{"formula": "B solute at the fcc Cu Σ3 (112)[1-10] STGB", "case": "with 1.6 solute atoms per square nanometre", "xc": "GGA-PBEsol", "remark": "the same calculation in r2SCAN missed its lab check", "segregation energy at the most favorable segregation site, referenced to the lowest-energy bulk Cu site (negative means segregation is favorable) [eV]": -1.11}